Crystal	Symmetry	Functional	Result
InBr₃ (indium(III) bromide)	C2/m, no. 12	r2SCAN+rVV10	exfoliation energy 11.6 meV/Å²; exfoliation energy 57 meV/atom; layer ionisation energy 7.63 eV; layer electron affinity 4.04 eV
C4H10CoKN2O7	P2/c	r2SCAN+U+rVV10	exfoliation energy 31.0 meV/Å²; exfoliation energy 40 meV/atom; layer ionisation energy 5.21 eV; layer electron affinity 1.33 eV; layer thickness between outermost nuclei 8.79 Å
ordered Sn₀.₅Ge₀.₅S	P2₁/m, no. 11	r2SCAN+rVV10	exfoliation energy 30.2 meV/Å²; exfoliation energy 127 meV/atom; layer step in vacuum level 0.43 eV
SnAs2Te4	R-3m	r2SCAN+rVV10	exfoliation energy 21.7 meV/Å²; exfoliation energy 47 meV/atom; layer ionisation energy 4.78 eV
AuGaTe₃	P1̄, no. 2	r2SCAN+rVV10	exfoliation energy 18.5 meV/Å²; exfoliation energy 85 meV/atom; layer ionisation energy 5.34 eV
LaBiOTe2	P4/nmm	r2SCAN+rVV10	exfoliation energy 30.3 meV/Å²; exfoliation energy 56 meV/atom; layer ionisation energy 5.32 eV
VF4	Pmna	r2SCAN+U+rVV10	exfoliation energy 12.8 meV/Å²; exfoliation energy 32 meV/atom; exfoliation energy from a better stacking 14.3 meV/Å²; layer ionisation energy 8.91 eV
SI₂O₆ (iodosyl sulfate)	C2/c, no. 15	r2SCAN+rVV10	exfoliation energy 18.0 meV/Å²; exfoliation energy 71 meV/atom; layer ionisation energy 7.62 eV
HfI₆Na₂	R3̄, no. 148	r2SCAN+rVV10	exfoliation energy 11.2 meV/Å²; exfoliation energy 62 meV/atom; layer ionisation energy 6.81 eV
GeAs (germanium arsenide)	R3m, no. 160	r2SCAN+rVV10	exfoliation energy 17.5 meV/Å²; exfoliation energy 54 meV/atom; layer ionisation energy 5.65 eV; layer electron affinity 4.08 eV
AlNi₅Te₂	I4/mmm, no. 139	r2SCAN+rVV10	exfoliation energy 26.2 meV/Å²; exfoliation energy 43 meV/atom; layer states at Fermi level 0.33 per eV per atom; layer work function 4.42 eV; layer thickness between outermost nuclei 6.86 Å
InSbTe3	R3m	r2SCAN+rVV10	exfoliation energy 19.4 meV/Å²; exfoliation energy 62 meV/atom; layer step in vacuum level 0.47 eV